Calculations on a Ga atom (with a share of the trapped electrons; neighbours O at 1.89, 1.89 and 1.92 Å; nearest metal Ga at 2.45 Å; 2.78 Å from the defect) at interstitial H (charge -1; as a hydroxyl; nearest metals Ga at 2.3 Å, Ga at 2.8 Å, Ga at 2.8 Å, Ga at 2.8 Å and Ga at 3.2 Å) in amorphous indium-gallium oxide (1:5 In:Ga) with r²SCAN (remark: not checked against measurements; a learned potential made the glass; the structure isn't a minimum in HSE06; metals trap two of the electrons, and in HSE06 such forms are almost never as stable as charge +1; without the cell's charged background, about 0.2 eV higher per unit of positive charge; with the core hole its sign may differ) yield an initial-state Ga 1s binding-energy shift (relative to its element's mean in the defect-free film) of -0.50 eV and an initial-state Ga 1s binding-energy shift (relative to the same atom without the defect) of -0.47 eV. Calculations on a Ga atom (bonded to 5 O; 2.61 Å from the defect) at interstitial H (charge -1; as a hydroxyl; nearest metals Zn at 2.6 Å, Ga at 2.6 Å, Zn at 2.7 Å, Zn at 2.8 Å and Ga at 2.9 Å) in amorphous gallium-zinc oxide (1:1 Ga:Zn) with r²SCAN (remark: not checked against measurements; a learned potential made the glass; metals trap two of the electrons; without the cell's charged background, about 0.2 eV higher per unit of positive charge; with the core hole its sign may differ) yield an initial-state Ga 1s binding-energy shift (relative to its element's mean in the defect-free film) of -0.18 eV and an initial-state Ga 1s binding-energy shift (relative to the same atom without the defect) of -0.28 eV. Calculations on a Ga atom (bonded to 4 O; 3.00 Å from the defect) at an O vacancy (charge +2; the missing O was bonded to 3 Ga; nearest metals Ga at 2.3 Å, Ga at 2.3 Å, Ga at 2.9 Å, Ga at 3.0 Å and Zn at 3.3 Å) in amorphous gallium-zinc oxide (5:1 Ga:Zn) with r²SCAN (remark: not checked against measurements; a learned potential made the glass; includes a lasting rearrangement of the glass; without the cell's charged background, about 0.2 eV higher per unit of positive charge; with the core hole its sign may differ) yield an initial-state Ga 1s binding-energy shift (relative to its element's mean in the defect-free film) of 0.10 eV and an initial-state Ga 1s binding-energy shift (relative to the same atom without the defect) of -0.15 eV. Calculations on a Ga atom (neighbours O at 1.87, 1.90, 1.92, 1.95 and 2.09 Å; nearest metal Ga at 2.94 Å; 2.3 Å from the defect) at interstitial H (charge +1; as a hydroxyl; nearest metals Ga at 2.3 Å, Zn at 2.5 Å, Zn at 2.5 Å, Ga at 2.9 Å and Ga at 3.1 Å) in amorphous gallium-zinc oxide (2:1 Ga:Zn) with r²SCAN (remark: not checked against measurements; a learned potential made the glass; without the cell's charged background, about 0.2 eV higher per unit of positive charge; with the core hole its sign may differ) yield an initial-state Ga 1s binding-energy shift (relative to its element's mean in the defect-free film) of 0.16 eV and an initial-state Ga 1s binding-energy shift (relative to the same atom without the defect) of 0.65 eV. With r²SCAN, we obtain for a Ga atom (bonded to 5 O; to 4 O without the defect; 3.34 Å from the defect) at an O vacancy with one H 3.3 Å away (charge -1; as H on metal; the missing O was bonded to 2 Ga and 1 Zn; the metals nearest to the vacant site are In at 1.5 Å, Ga at 1.8 Å, Zn at 2.1 Å, In at 3.2 Å and Ga at 3.3 Å) in amorphous In-Ga-Zn-O (In:Ga:Zn = 1:2:1) (remark: not checked against measurements; a learned potential made the glass; metals trap two of the electrons, and in HSE06 such forms are almost never as stable as charge +1; without the cell's charged background, about 0.2 eV higher per unit of positive charge; with the core hole its sign may differ) an initial-state Ga 1s binding-energy shift (relative to its element's mean in the defect-free film) of -0.15 eV and an initial-state Ga 1s binding-energy shift (relative to the same atom without the defect) of -0.15 eV. With r²SCAN, we obtain for a Ga atom (bonded to 5 O; 3.53 Å from the defect) at an O vacancy with one H 3.5 Å away (charge -1; as H on metal; the missing O was bonded to 1 Ga and 3 Zn; the metals nearest to the vacant site are Zn at 1.5 Å, Ga at 1.7 Å, Zn at 2.0 Å, In at 3.3 Å and Ga at 3.5 Å) in amorphous In-Ga-Zn-O (In:Ga:Zn = 3:2:1) (remark: not checked against measurements; a learned potential made the glass; metals trap two of the electrons, and in HSE06 such forms are almost never as stable as charge +1; without the cell's charged background, about 0.2 eV higher per unit of positive charge; with the core hole its sign may differ) an initial-state Ga 1s binding-energy shift (relative to its element's mean in the defect-free film) of -0.13 eV and an initial-state Ga 1s binding-energy shift (relative to the same atom without the defect) of 0.16 eV. Calculations on a Ga atom (bonded to 5 O; 2.27 Å from the defect) at interstitial H (charge -1; as a hydroxyl; nearest metals Ga at 2.3 Å, Ga at 2.4 Å, Ga at 2.6 Å, Ga at 2.7 Å and Ga at 2.8 Å) in amorphous In-Ga-Zn-O (In:Ga:Zn = 1:4:1) with r²SCAN (remark: not checked against measurements; a learned potential made the glass; metals trap two of the electrons, and in HSE06 such forms are almost never as stable as charge +1; includes a lasting rearrangement of the glass; without the cell's charged background, about 0.2 eV higher per unit of positive charge; with the core hole its sign may differ) yield an initial-state Ga 1s binding-energy shift (relative to its element's mean in the defect-free film) of -0.08 eV and an initial-state Ga 1s binding-energy shift (relative to the same atom without the defect) of 0.05 eV. With r²SCAN, we obtain for a Ga atom (bonded to 4 O; 3.86 Å from the defect) at interstitial H (charge -1; as a hydroxyl; nearest metals Ga at 2.5 Å, In at 2.7 Å, Ga at 2.8 Å, Ga at 3.0 Å and In at 3.1 Å) in amorphous indium-gallium oxide (1:2 In:Ga) (remark: not checked against measurements; a learned potential made the glass; metals trap two of the electrons, and in HSE06 such forms are almost never as stable as charge +1; without the cell's charged background, about 0.2 eV higher per unit of positive charge; with the core hole its sign may differ) an initial-state Ga 1s binding-energy shift (relative to its element's mean in the defect-free film) of 0.46 eV and an initial-state Ga 1s binding-energy shift (relative to the same atom without the defect) of -0.10 eV. With r²SCAN, we obtain for a Ga atom (bonded to 5 O; 3.81 Å from the defect) at interstitial H (charge -1; as H on metal; nearest metals In at 1.7 Å, Zn at 2.7 Å, Zn at 2.9 Å, Ga at 3.3 Å and Ga at 3.8 Å) in amorphous In-Ga-Zn-O (In:Ga:Zn = 2:3:1) (remark: not checked against measurements; a learned potential made the glass; usually not the lowest form at this charge; includes a lasting rearrangement of the glass; without the cell's charged background, about 0.2 eV higher per unit of positive charge; with the core hole its sign may differ) an initial-state Ga 1s binding-energy shift (relative to its element's mean in the defect-free film) of -0.51 eV and an initial-state Ga 1s binding-energy shift (relative to the same atom without the defect) of -0.05 eV. With r²SCAN, we obtain for a Ga atom (bonded to 4 O; 3.12 Å from the defect) at interstitial H (charge -1; as a hydroxyl; nearest metals Ga at 2.5 Å, Ga at 2.6 Å, Ga at 3.1 Å, Ga at 3.1 Å and Ga at 3.2 Å) in amorphous Ga2O3 (remark: not checked against measurements; a learned potential made the glass; metals trap two of the electrons; includes a lasting rearrangement of the glass; without the cell's charged background, about 0.2 eV higher per unit of positive charge; with the core hole its sign may differ) an initial-state Ga 1s binding-energy shift (relative to its element's mean in the defect-free film) of -0.20 eV and an initial-state Ga 1s binding-energy shift (relative to the same atom without the defect) of 0.04 eV. Calculations on a Ga atom (with a share of the trapped electrons; neighbours O at 1.91, 1.91 and 1.98 Å; nearest metal In at 2.68 Å; 2.96 Å from the defect) at interstitial H (charge -1; as a hydroxyl; nearest metals Ga at 2.4 Å, Zn at 2.4 Å, In at 2.7 Å, Ga at 3.0 Å and Ga at 3.0 Å) in amorphous In-Ga-Zn-O (In:Ga:Zn = 1:3:2) with r²SCAN (remark: not checked against measurements; a learned potential made the glass; metals trap two of the electrons, and in HSE06 such forms are almost never as stable as charge +1; without the cell's charged background, about 0.2 eV higher per unit of positive charge; with the core hole its sign may differ) yield an initial-state Ga 1s binding-energy shift (relative to its element's mean in the defect-free film) of -0.16 eV and an initial-state Ga 1s binding-energy shift (relative to the same atom without the defect) of -0.27 eV.